First-principles data

WRu2Pt (space group P4/mmm), neutral Va_Pt center, 32-atom cell by DFT (PBEsol) => electronic density of states near the Fermi level (within about 0.4 eV) 0.662 states/eV per atom
TiIrSi (space group Pnma), neutral Va_Ti center, 24-atom cell by v2-sregTM (remark: doubtful: the average over energy may be far from the value at the Fermi level itself, and can even change the other way) => electronic density of states near the Fermi level (within about 0.4 eV) 0.601 states/eV per atom
cubic Laves phase PuIr2, Hf_Pu center, 1 in 8 by optPBE-vdW => electronic density of states near the Fermi level (within about 0.4 eV) 1.991 states/eV per atom, near-E_F spin polarization 67.60 %, net spin magnetic moment per cell 33.74 μB, highest spin magnetic moment among all atomic sites 4.979 μB
Ba2Ga3Sn (space group Pmm2), Sb substituting for Sn, 1 in 4 by HSEsol => electronic density of states near the Fermi level (within about 0.4 eV) 0.374 states/eV per atom
PtNi5Al6 (space group Pmmm), neutral Va_Ni center (site 3 of 3), 24-atom cell by DFT-LDA => electronic density of states near the Fermi level (within about 0.4 eV) 0.395 states/eV per atom
Mg4Pt2InAl (space group P-6m2), Zn substituting for In, 1 in 4 by HSE06 hybrid DFT (remark: doubtful) => electronic density of states near the Fermi level (within about 0.4 eV) 0.275 states/eV per atom
WAl5 (space group P-1), neutral W_Al center (next to 9 Al and 3 W), 36-atom cell by v2-sregTM => electronic density of states near the Fermi level (within about 0.4 eV) 0.278 states/eV per atom
Fe14CoSi (space group Cmmm), neutral Si-on-Fe antisite (site 3 of 6), 32-atom cell by r2SCAN+rVV10 => electronic density of states near the Fermi level (within about 0.4 eV) 0.515 states/eV per atom, near-E_F spin polarization -31.12 %, net spin magnetic moment per cell 72.62 μB, highest spin magnetic moment among all atomic sites 2.772 μB